{"compound": "hexagonal Nb4InB2P", "space_group": "P-6m2", "system": "(11-20) surface plane, thickness t = 4.9 Å", "method": "SG4", "remark": "doubtful: it includes the strain energy of another functional's geometry", "surface energy γ [J/m^2]": 2.89}
{"compound": "hexagonal Co2AgAl intermetallic", "space_group": "P-6m2", "system": "(11-20) surface plane, thickness t = 5.3 Å", "method": "PBEsol", "surface energy γ [J/m^2]": 1.71}
{"compound": "tetragonal Cu4Zn4Al intermetallic", "space_group": "I4/mmm", "system": "(110) surface plane, thickness t = 11.0 Å", "method": "r2SCAN", "surface energy γ [J/m^2]": 1.43}
{"compound": "hexagonal scandium platinum zinc silicide (Sc3PtZn3Si2)", "space_group": "P-62m", "system": "(10-10) surface plane, thickness t = 11.3 Å", "method": "MACE-MPA-0 (machine-learned potential)", "surface energy γ [J/m^2]": 1.50}
{"compound": "alpha-rhombohedral boron", "system": "(10-11) surface plane, thickness t = 12.0 Å", "method": "r2SCAN", "surface energy γ [J/m^2]": 2.49}
{"compound": "tetragonal HfTi2Ga2 intermetallic", "space_group": "P4/mbm", "system": "(100) surface plane, thickness t = 14.4 Å", "method": "rev-vdW-DF2", "remark": "doubtful: it includes the strain energy of another functional's geometry", "surface energy γ [J/m^2]": 2.24}
{"compound": "monoclinic PtPd4Bi intermetallic", "space_group": "C2/m", "system": "(100) surface plane, thickness t = 9.3 Å", "method": "rev-vdW-DF2", "remark": "doubtful: it includes the strain energy of another functional's geometry", "surface energy γ [J/m^2]": 1.17}
{"compound": "hexagonal PdNi5 intermetallic", "space_group": "P-62m", "system": "(10-10) surface plane, thickness t = 11.3 Å", "method": "HSE12s", "remark": "doubtful: it includes the strain energy of another functional's geometry", "surface energy γ [J/m^2]": 1.05}